crystal  symmetry  functional  remark  result
P6₃/mmc Zr₂InN (0001)/Fm3̄m holmium nitride (100)  -  r2SCAN+rVV10 with HSE06 band edges  this method failed a lab check: a barrier's change between two metals on one substrate; 4f levels left out  electron barrier height -0.487 eV; hole barrier height 1.32 eV
Fd-3m Y2Ti2O7(100) on Fm-3m SrO(100)  -  r2SCAN+rVV10  -  separation work 1.28 J m-2; d_min (film–substrate) 2.02 Å; interfacial dipole shift 3.39 eV
P3̄m1 CaMg₂Sb₂ (101̄1)/P3₁21 tellurium (101̄0) heterojunction  -  r2SCAN+rVV10 with HSE06 band edges  -  valence-band offset (film minus the substrate) 0.331 eV; conduction-band offset (film minus the substrate) 1.09 eV
Pbca palladium disulfide (001)/P4mm barium titanate (110) interface, lattice match 2  -  r2SCAN+rVV10  -  separation work 0.201 J m-2; d_min (film–substrate) 1.58 Å; interfacial dipole shift 1.02 eV
GaP/Al0.375Ga0.625As0.4375P0.5625 on GaP(001)  -  HSE06 + SOC  -  conduction-band offset (second layer minus the first layer) -0.222 eV; valence-band offset (first layer minus the second layer) -0.136 eV; calculated energy gap of the first layer 2.22 eV; calculated energy gap of the second layer 1.86 eV
P4₃2₁2 silica (100)/R3̄m Bi₂Te₂Se (0001) heterojunction  -  r2SCAN+rVV10 with HSE06 band edges  -  valence-band offset (film minus the substrate) -3.05 eV; conduction-band offset (film minus the substrate) 4.24 eV
R-3m Ti5Al2C3(0001) on Fm-3m Cu(111), fit 2  -  r2SCAN+rVV10  -  separation work 4.29 J m-2; d_min (film–substrate) 2.50 Å; ΔΦ (film relative to the substrate) -0.0863 eV
Fm3̄m copper (111)/Pm3̄m Na₃OCl (100), lattice match 3  -  r2SCAN+rVV10 with HSE06 band edges  this method failed a lab check: a barrier's change between two metals on one substrate  electron barrier height 0.656 eV; hole barrier height 3.01 eV
Fm3̄m lead selenide (100)/Fm3̄m silver chloride (100) heterojunction  -  r2SCAN+rVV10 with HSE06 band edges  -  valence-band offset (film minus the substrate) 1.00 eV; conduction-band offset (film minus the substrate) -1.05 eV
nickel (001) bonded to lanthanum indate (100) (orthorhombic perovskite type)  -  r2SCAN+rVV10  -  interlayer distance at the interface 1.50 Å
Cmcm Hf₃AlN (001)/F4̄3m cadmium selenide (110) interface  -  r2SCAN+rVV10  this method failed a lab check: work of separation  separation work 1.83 J m-2
CaCd(CO3)2  R-3  r²SCAN  -  incompressibility 94 GPa